According to rev-vdW-DF2, Ti(cyclo[CCHCHCHCH])Cl3 adsorbed on Si-terminated C49-TiSi2(021) (axes a < c < b) (remark: this method missed its lab check) has a formation energy taking Ti(s), CH4(g), HCl(g) and H2(g) as the reference states of 0.26 eV.
According to optB88-vdW//rev-vdW-DF2, CCHCHC(C)CCHO(ads) on Ru(0001) (remark: the same calculation in rev-vdW-DF2 missed its lab check) has an energy of formation from CH4(g), H2O(g) and H2(g) of 7.56 eV.
At the RPBE//rev-vdW-DF2 level, surface-bound CH2CHCHCH on aluminum-terminated θ-CuAl2(001) (remark: the same calculation in rev-vdW-DF2 missed its lab check) shows a reaction energy of formation from gaseous CH4 and gaseous H2 of 4.66 eV.
According to rev-vdW-DF2, the Al(C2H5)Br adsorbate on the Al/Sc-terminated Al3Sc(111) facet (remark: this method missed its lab check) has a formation energy taking Al(s), HBr(g), CH4(g) and H2(g) as the reference states of -1.03 eV.
At the RPBE//rev-vdW-DF2 level, CHCHCCHC(ads) on Ni(111) (remark: the same calculation in rev-vdW-DF2 missed its lab check) shows a reaction energy of formation from gaseous CH4 and gaseous H2 of 7.59 eV.
According to RPBE//rev-vdW-DF2, SiH3SiH2SiH2 adsorbed on Si-terminated CoSi2(111) precovered with 16.1 Si per nm² (1.12 nm² cell) (remark: the same calculation in rev-vdW-DF2 missed its lab check on clean surfaces) has a reaction energy of formation from gaseous SiH4 and gaseous H2 of -0.01 eV.
At the HSE06 (relaxed in HSE06) level, N on O's site in amorphous InGaZnO4 of low density (5.24 g/cm³) (at an O site originally bonded to Zn at 1.99 Å, Zn at 2.00 Å, In at 2.05 Å, In at 2.16 Å, Fermi level at the conduction band minimum, against ½N2 and ½O2) (remark: a learned potential made the glass; not checked against measurements, and a related check on crystals missed; one site in one model) shows a defect formation energy, q = +1 of 5.68 eV, a defect formation energy, q = 0 of 4.81 eV and a defect formation energy, q = -1 of 3.74 eV.
At the optB88-vdW//rev-vdW-DF2 level, SiH3SiH2 adsorbed on Mo(110) precovered with 8.9 Cl per nm² (1.12 nm² cell) (remark: the same calculation in rev-vdW-DF2 missed its lab check on clean surfaces; an adsorbed state may be short-lived) shows a reaction energy of formation from gaseous SiH4 and gaseous H2 of 0.07 eV and an adsorption energy penalty vs. the clean surface (positive = weaker binding) of 2.16 eV.